DFT results

| compound | symmetry | case | theory | remark | E_B(P 2p) − E_B(P 2p, perfect crystal) [eV] |
|---|---|---|---|---|---|
| zinc-blende InP | F-43m | point defect Na_In, charge -2, atom: P with 3 In at 2.50 Å and 1 Na at 2.62 Å, 2.6 Å from the defect | PBEsol ΔSCF on r²SCAN geometries | such values missed their lab check, which had only other elements; one k-point can split like atoms by about 0.3 eV | -1.11 |